Calculated properties

Q: What does rev-vdW-DF2 give for Ti(N(CH3)2)2Cl2 adsorbed on Si/Ti-terminated C54-TiSi2(131) (axes a < b < c)?
A: The longest Ti-N bond length within the adsorbate is 2.11 Å, the longest C-N bond length within the adsorbate is 1.48 Å and the longest Ti-Cl bond length within the adsorbate is 2.46 Å.